Compound & Case & Method & Remark & Result \\
\hline
GaN(0001) with three F for every four top Ga atoms & ligand transfer F* + TiCl4 → Cl* + TiFCl3, which hands Cl to a top Ga atom (originally bonded to 3 N and 3 F), surface area of 1.40 nm² per cell & rev-vdW-DF2//r²SCAN+rVV10 & not checked against measurements; the polar slab has an unscreened field & energy of the most strongly bound state found (relative to the separated reactants) -2.76 eV \\
ZrF$_4$(100) in the β phase & ligand transfer F* + Ga(NMe2)3 → NMe2* + GaF(NMe2)2, which hands NMe2 to a top Zr atom (originally bonded to 6 F), surface area of 1.54 nm² per cell & HSE06-D3(BJ)//r²SCAN+rVV10 & not checked against measurements & energy of the most strongly bound state found (relative to the separated reactants) -2.28 eV; reaction energy (from the most strongly bound state found to the separated products) 2.16 eV \\